L21 MnIr2Ga was studied in DFT (r2SCAN), where its cell length a equals 6.045 Å. As measured, MnIr2Ga (Fm-3m) has a = 6.05 Å (L21, 298 K).

The (10-11) surface of D019 Ti3Sn (P63/mmc) (6.9 Å film) was studied in HISS, where its calculated E_g equals 0.00 eV.

Within DFT (LDA), La2YNi2B2N3(100) surface (I4/mmm) (3.6 Å film) (remark: doubtful: it includes the strain energy of another functional's geometry) is found to have a surface energy per unit area of 1.69 J/m².

Within optB86b-vdW, Hf substituting for Nb (next to 2 As and 4 P) in TaNbAsP (P1) (1 in 12) (remark: doubtful: it includes the strain energy of another functional's geometry) is found to have a substitution energy of -0.44 eV.

Arsenic at the sulfur position (site 2 of 7) in W3MoS7Te (P3m1) (1 in 28) was studied in rVV10, where its cell length a equals 3.268 Å, its c equals 25.28 Å, its mean distance between the dopant and its 3 nearest neighbours equals 2.576 Å and its lattice volume change on a per-atom basis equals 0.162 %.

A neutral gold vacancy (site 4 of 4) in Au4Ga3Sn3 intermetallic (P3m1) (40-atom cell) was studied in DFT (LDA), where its density of states N(E) averaged over approximately E_F ± 0.4 eV equals 0.362 states/eV per atom.

Fluorine at the oxygen position (site 2 of 4) in lanthanum(III) phosphate (P2_1/c) (1 in 16) was studied in DFT (r2SCAN), where its total magnetization of the cell equals 1 Bohr magnetons and its largest on-site spin moment equals 0.265 Bohr magnetons.

Within DFT (LDA), the (001) surface of BaSiSe3 (C2/m) (21.3 Å film) is found to have an E_vac − E_CBM of 2.99 eV.

Within hybrid DFT (HSE06), ordered Hg0.4Zn0.6Te(11-20) surface (R3m) (6.6 Å film) is found to have a surface energy per unit area of 0.21 J/m².

Within hybrid DFT (HSE06), the (11-20) surface of NaGeBiTe3 (P3m1) (8.6 Å film) is found to have a ⟨d_NN⟩ of 2.856 Å, a separation of the film's two opposite outermost atomic planes of 7.017 Å and a min. internuclear distance of 2.713 Å.

Ti2Ru5Al3 (P2/m) was studied in DFT-PBEsol, where its density of states N(E) averaged over approximately E_F ± 0.2 eV equals 0.633 states/eV per atom, its Voigt–Reuss–Hill shear modulus equals 108.7 GPa, its VRH Young's modulus equals 280.9 GPa, its ν_VRH equals 0.292, its longitudinal acoustic velocity (polycrystalline average) equals 6.661 km/s and its S-wave velocity of the polycrystalline material equals 3.607 km/s.

Within HISS, rhodium at the platinum position in platinum silicide Pt2Si3 (P6_3/mmc) (6.25% Rh) is found to have a density of states N(E) averaged over approximately E_F ± 0.4 eV of 0.214 states/eV per atom.

Manganese at the gallium position in cubic gallium(III) antimonide (1 in 16) was studied in hybrid DFT (HSE06) (remark: doubtful), where its total magnetization of the cell equals 4 Bohr magnetons.

Within DFT-PBEsol, a (11-20)-oriented surface of PdNi7 intermetallic (R-3m) (5.0 Å film) is found to have a surface energy per unit area of 2.47 J/m².

Within PET-OMat-S (machine-learned potential), the barium strontium nickel hydride BaSr3Ni2H8 (Amm2) is found to have a B_0 of 33 GPa.

Within r²SCAN+rVV10, Sb16Te5Se (P2/m) is found to have a mean bond length at the Te site for 3-fold coordination of 3.034 Å and a mean bond length at the Se site for 3-fold coordination of 3.042 Å.

Within SCAN+rVV10, a (11-20)-oriented surface of magnesium lead tin sulfide MgPbSnS3 (P3m1) (4.0 Å film) is found to have an E_vac − E_VBM of 5.31 eV.

Magnesium at the vanadium position in alpha-divanadium pentoxide (Pmmn) (25% Mg) was studied in WC, where its calculated largest eigenvalue gap in the neighborhood of the Fermi level equals 0.366 eV and its calculated gap between the highest occupied and lowest unoccupied levels equals 0.366 eV. Experimentally, undoped V2O5 (Pmmn) has a band gap of 2.2 eV (indirect).

Ag7Cu3 intermetallic (P4/mmm) was studied in EAM (force field), where its B_0 equals 113 GPa.

Iodine at the tellurium position (4-fold site) in vanadium silver telluride V4AgTe8 (I-4m2) (1 in 16) was studied in hybrid DFT (HSE06) (remark: doubtful: the cell isn't fully relaxed), where its substitution energy equals -0.53 eV.

Within N12, a (001) surface slab of Pt2SnBi intermetallic (about 15 Å thick ({10-10} on the underlying hexagonal axes), with P for the outermost Bi) is found to have a work function φ of 5.09 eV.

Within DFT-PBEsol, Y2FeIn8 intermetallic (Cmmm) (remark: not the ground state; doubtful) is found to have a cell length a of 6.366 Å, a unit-cell edge length b of 6.390 Å and a c of 12.07 Å.

Tellurium at the aluminum position (site 1 of 2) in strontium dialuminate (C2/c) (1 in 8) was studied in r²SCAN+D3(BJ)-ATM, where its total magnetization of the cell equals 1 Bohr magnetons.

A neutral Ba-on-Ca antisite in BaSr4Ca4 (I4/mmm) (27-atom cell, from the pure elements) was studied in DFT (r2SCAN), where its formation enthalpy equals 0.12 eV.

Within DFT-PBEsol, a neutral chromium vacancy (14-fold site) in chromium nitride Cr8N (P4_2/mnm) (36-atom cell) (remark: doubtful) is found to have a spin polarisation near the Fermi level of 3.60 %, a total magnetization of the cell of 1.861 Bohr magnetons and a largest on-site spin moment of 0.783 Bohr magnetons.

A neutral fluorine vacancy (3-fold site) in scandium nickel fluoride ScNiF5 (C2/c) (28-atom cell) was studied in DFT (r2SCAN) (remark: not the ground state), where its mean radial displacement of the defect's first coordination shell (positive outward) equals -0.174 Å and its maximum host-atom displacement equals 0.292 Å.

Within r²SCAN+SOC, cadmium at the silver position in lanthanum ruthenium silver carbide La2RuAgC (P4/mmm) (1 in 6) is found to have a density of states N(E) averaged over approximately E_F ± 0.4 eV of 0.493 states/eV per atom.

Within MACE-MPA-0 (machine-learned potential), Sc4SiGeO10 (I-4m2) is found to have an atomic volume of 13.1 Å^3/atom.

Magnesium at the chromium position in indium chromium oxide InCrO2 (R-3m) (1 in 7) was studied in PBEsol+DMFT, where its long-time d-shell moment in the paramagnet (maximum over sites) equals 2.918 Bohr magnetons and its highest instantaneous on-site magnetic moment of the d electrons equals 3.068 Bohr magnetons.

Within hybrid DFT (HSE06), a (001)-oriented surface of ScZr2Bi intermetallic (Cmcm) (8.5 Å film) (remark: doubtful: it includes the strain energy of another functional's geometry) is found to have a surface energy per unit area of 1.43 J/m².

Neutral gallium on the calcium site (next to 12 Ag and 4 Ca) in Ca3Ag8Ga intermetallic (Cm) (36-atom cell, from the pure elements) was studied in hybrid DFT (HSE06) (remark: doubtful: it includes the strain energy of another functional's geometry), where its formation enthalpy equals 0.61 eV.

Antimony at the bismuth position (site 1 of 2) in a sheet of SnGeBi4Te8 (25% Sb) was studied in hybrid DFT (HSE06), where its E_vac − E_VBM equals 5.17 eV.